Simulation summary

monoclinic Hf4ZrSe10 (C2/m), 2D form, 2 ML by DFT (LDA) => hole eff. mass (directional harmonic avg.) 0.176 m_0
rhombohedral WSSe (R3m) by DFT (LDA) => hole eff. mass (directional harmonic avg.) 0.708 m_0
tetragonal Tl2InGaSe4 (I-42m) by RPBE => hole eff. mass (directional harmonic avg.) 0.635 m_0
HfSSe (P3m1) by PBE+D3(BJ) => hole eff. mass (directional harmonic avg.) 0.290 m_0
orthorhombic GeS (Pnma), sheet, 1 layer by GLLB-SC => hole eff. mass (directional harmonic avg.) 0.349 m_0
rhombohedral InGaAl2O6 (R3) by DFT-PBE (remark: doubtful) => hole eff. mass (directional harmonic avg.) 1.661 m_0
SnO (Pmn21), sheet, 3 layers by DFT (LDA) => hole eff. mass (directional harmonic avg.) 2.140 m_0
CaFCl (P3m1), sheet, 1 layer by DFT (LDA) => hole eff. mass (directional harmonic avg.) 1.361 m_0
rhombohedral yttrium monoaluminate (R-3) by DFT (LDA) => hole eff. mass (directional harmonic avg.) 1.657 m_0
rhombohedral ScGaO3 (R32) by DFT-r2SCAN (remark: doubtful) => hole eff. mass (directional harmonic avg.) 1.419 m_0
trigonal ScGe2SbS5 (P3m1) by DFT-r2SCAN => hole eff. mass (directional harmonic avg.) 0.807 m_0
monoclinic Cd3Br5Cl (Cm) by DFT (LDA) => hole eff. mass (directional harmonic avg.) 0.863 m_0, max. Γ phonon freq. (computed cell) 214.9 cm-1, alloy formation enthalpy from the R-3m parent compounds CdCl2 and CdBr2 2.481 meV/atom